Computed values

We ran r²SCAN on the (100) VW8 surface (I4/mmm) (4.7 Å thick film) and found that its mean distance to the closest neighbouring atom is 2.521 Å, its film thickness t from the outermost nuclear positions is 2.983 Å and its shortest nearest-neighbor distance is 2.333 Å.
We ran r²SCAN on the (110) Ti2Pd3 surface (Cmcm) (17.8 Å thick film) and found that its mean distance to the closest neighbouring atom is 2.584 Å, its film thickness t from the outermost nuclear positions is 16.84 Å and its shortest nearest-neighbor distance is 2.486 Å.
When the (110) surface of TaFe (Pm-3m) (10.7 Å film) is calculated with PBEsol, the mean distance to the closest neighbouring atom is 2.543 Å, the film thickness t from the outermost nuclear positions is 8.601 Å and the shortest nearest-neighbor distance is 2.449 Å.
We ran r²SCAN on the (001) Rh2WO6 surface (P4_2/mnm) (18.0 Å thick film) and found that its mean distance to the closest neighbouring atom is 1.928 Å, its film thickness t from the outermost nuclear positions is 16.46 Å and its shortest nearest-neighbor distance is 1.809 Å.
When the (001) ZrVGe surface (I4/mmm) (7.2 Å thick film) is calculated with r²SCAN, the mean distance to the closest neighbouring atom is 2.649 Å, the film thickness t from the outermost nuclear positions is 4.635 Å and the shortest nearest-neighbor distance is 2.633 Å.
When a sheet of PbCdBr2I2 (C2/m) (4 layers) is calculated with r2SCAN+D3(BJ), the mean distance to the closest neighbouring atom is 2.922 Å, the z_max − z_min of the atomic positions is 23.38 Å and the mean interlayer d-spacing is 6.592 Å.
We ran PBEsol on the (100) Au8Zn2Sn surface (C2/m) (14.1 Å thick film) and found that its mean distance to the closest neighbouring atom is 2.658 Å, its film thickness t from the outermost nuclear positions is 12.58 Å and its shortest nearest-neighbor distance is 2.525 Å.
When the (100) surface of Li2SnO3 (Cmc21) (5.0 Å film) is calculated with PBEsol, the mean distance to the closest neighbouring atom is 1.896 Å, the film thickness t from the outermost nuclear positions is 3.400 Å and the shortest nearest-neighbor distance is 1.855 Å.
When the (110) surface of Mn4Fe2PtNi3 (P4mm) (6.0 Å film) is calculated with PBEsol (remark: doubtful), the mean distance to the closest neighbouring atom is 2.373 Å, the film thickness t from the outermost nuclear positions is 4.353 Å and the shortest nearest-neighbor distance is 2.256 Å.
We ran r²SCAN on the (11-20) YNiAl4Ge2 surface (R-3m) (6.1 Å thick film) and found that its mean distance to the closest neighbouring atom is 2.487 Å, its film thickness t from the outermost nuclear positions is 4.492 Å and its shortest nearest-neighbor distance is 2.363 Å.
We ran r²SCAN on the (110) V3Ru surface (Fm-3m) (6.3 Å thick film) and found that its mean distance to the closest neighbouring atom is 2.521 Å, its film thickness t from the outermost nuclear positions is 4.231 Å and its shortest nearest-neighbor distance is 2.483 Å.
When a (100)-cut slab of ScGeTe (thickness: approx. 10 Å, indexing: ordered cell, substitution: S for outermost Te) is calculated with PBEsol, the mean distance to the closest neighbouring atom is 2.654 Å, the z_max − z_min of the atomic positions is 7.791 Å and the distance from a substituted site to the nearest host atom in the film is 2.517 Å.